When MnGa4 [Im-3m] is calculated with r2SCAN, the density is 6.42 g/cm³, the energy above competing phases is -36 meV/atom, the cohesive energy is 3.06 eV/atom and the states at Fermi level is 0.22 per eV per atom.